Computed values

[GW (G₀W₀@HSE06)] orthorhombic CTe2 [Pbcn, #60], at a pressure of 1 GPa: theoretical band-gap energy = 1.40 eV
[BEEF-vdW] tetragonal Li4NpO5 [I4/m, #87]: G_VRH = 54.62 GPa, aggregate Young's modulus Y (VRH) = 133.7 GPa, elastic stiffness constant C11 = 139.6 GPa, elastic stiffness constant C12 = 43.83 GPa, elastic stiffness constant C13 = 49.19 GPa, elastic stiffness constant C33 = 165.7 GPa
[hybrid DFT (HSE06)] Zr2AuGa3 [R-3m], -1.2% biaxial strain in the (11-20) plane: density of states N(E) averaged over approximately E_F ± 0.2 eV = 0.318 states/eV per atom
[PBEsol+DMFT] 1T-PdSe2 [P-3m1], +1.2% uniaxial strain along [0001]: maximum PM-phase persistent d-shell moment = 0.043 Bohr magnetons, largest instantaneous d-shell magnetic moment = 0.965 Bohr magnetons, mass enhancement m*/m = 1.035